First-principles data

| Compound | Space group | Case | Theory | Result | experiment |
|---|---|---|---|---|---|
| YNiAl5 | P4/mmm | - | DFT (r2SCAN) | theoretical band-gap energy 0.00 eV | - |
| silver mercury indium selenide AgHg2InSe4 | Cm, #8 | - | DFT (r2SCAN) | bulk modulus B_0 45 GPa | - |
| zirconium selenide Zr5Se8 | Cm, #8 | - | r²SCAN+rVV10 | average volume per atom 23.6 A^3/atom | - |
| (010)-oriented intermetallic Ti2NbGa surface | Cmcm, #63 | - | DFT (r2SCAN) | E_surf 2.12 J m-2 | - |
| C40 NbSi2 | P6222 | dilute As solute | DFT (r2SCAN) | E_sol(As) 0.03 eV; solution enthalpy ΔH_sol of As at the solid solubility limit 0.66 eV; change in crystal volume on incorporating a single arsenic impurity 2.1 Å^3 | - |
| Sc8Se3S4 | C2/m, #12 | - | r²SCAN+rVV10 | density 4.12 g/cm3; E_hull (compound itself excluded from the hull) 74 meV per atom; cohesive energy per atom 5.47 eV per atom; total density of states (TDOS) at E_F 0.46 per eV per atom | - |
| bismutocolumbite (BiNbO4) | - | - | DFT (r2SCAN) | density 7.23 g/cm3; E_hull (compound itself excluded from the hull) -37 meV per atom; cohesive energy per atom 5.63 eV per atom | BiNbO4 (phase not stated): density = 7.297 g/cm³ (from XRD lattice parameters) |
| Zr4Cu3 | I4/mmm | (107) surface | DFT (r2SCAN) | E_surf 1.69 J m-2 | - |
| HgCdTe2 | P-4m2 | interstitial Hg | the study of a defect in DD-RSH-CAM (with r²SCAN+rVV10's lattice and size correction) | E_C − E_D (DD-RSH-CAM) 0.07 eV; DD-RSH-CAM energy separation between the deepest defect level and the nearer of the VBM and CBM 0.07 eV | - |
| (001)-oriented intermetallic Zr2Ni7 surface | C2/m, #12 | spin-restricted | DFT (r2SCAN) | vacuum work function 4.87 eV | - |
| niobium technetium arsenide NbTc2As | Fm-3m, #225 | - | DFT (r2SCAN) | density 10.15 g/cm3; E_hull (compound itself excluded from the hull) 170 meV per atom; cohesive energy per atom 5.68 eV per atom; total density of states (TDOS) at E_F 0.19 per eV per atom | - |
| Cs3IO5 | Cmcm, #63 | - | DFT (r2SCAN) | average volume per atom 22.1 A^3/atom | - |